Calculated properties

Calculations on H migration toward the surface in the Si/Ti-terminated C54-TiSi2(131) slab (axes a < b < c, the most weakly bound atom of an adsorbed layer of 9.5 H atoms/nm² (7 per cell), with the others left on the surface, from its most stable site up to 2.15 Å deep to that on the surface) with RPBE on rescaled rev-vdW-DF2 geometries (remark: not checked against measurements) yield a ZPE-uncorrected overall barrier of 0.19 eV.
Calculations on the open step along [11-2] on the Ti-terminated (111) surface of TiN in Fm-3m, No. 225 (unreconstructed single-layer step, (153) vicinal, 4.5 Å terraces, second-lowest-energy PBEsol edge termination at midway chemical potentials, least-coordinated atom Ti with 2 neighbours, stoichiometric) with DFT (PBEsol) (remark: the same calculation in r2SCAN+rVV10 missed its lab check; the unreconstructed terrace may be unstable against steps) yield an E_step per period along the step of 647 meV and an E_step per unit length of 125.4 meV/Å.